Computed values

- Ti3W3Al2C4 (P-3m1), Hf_W center (3-fold site), 16.7% Hf doping: LDA mean density of states in a window of roughly ±0.4 eV centred on EF 0.385 states/eV per atom
- Ni2Al5 (C2/m), neutral Al vacancy (next to 10 Al and 2 Ni), 28-atom cell: optB88-vdW mean density of states in a window of roughly ±0.4 eV centred on EF 0.365 states/eV per atom